Calculated properties

When V_As near the Al2O3/GaAs(001) interface (Ga-terminated GaAs) (7.6 Å from interface 1 toward the GaAs bulk, top cation-terminated (001) GaAs/Al2O3 boundary, bonds to 4 Ga) is calculated with DFT-HSE06 (remark: one site in one model; this method missed its lab check), the isotropic 69Ga hyperfine parameter at the most spin-polarized atom in charge state +2 is 421.9 MHz. When a (V_O + 2H) defect near the interface of SiO2 on the polar surfaces of GaN (0.7 Å into amorphous SiO2 from interface 1 (Ga face, (0001), of GaN)) is calculated with DFT-HSE06 (remark: one site in one model; this method missed its lab check), the isotropic 69Ga hyperfine parameter at the most spin-polarized atom in charge state +1 is 3076.3 MHz. When the nitrogen-vacancy–hydrogen complex near the interface of Al2O3-capped GaN(0001) (interface 1 (Al2O3 on Ga-polar GaN(0001)), 1.5 Å into the GaN) is calculated with DFT-HSE06 (remark: one site in one model; this method missed its lab check), the isotropic 69Ga hyperfine parameter at the most spin-polarized atom in charge state +1 is 1001.2 MHz. When Ga interstitial near the interface of noncrystalline SiO2 on noncrystalline InGaZnO4 (model 2) (2.3 Å inside a-SiO2 from interface 2, O coordination number 4 (q = +3) and 1 (q = +1)) is calculated with DFT-HSE06 (remark: one site in one model; its depth differs with its charge; this method missed its lab check), the isotropic 69Ga hyperfine parameter at the most spin-polarized atom in charge state +2 is 6109.8 MHz.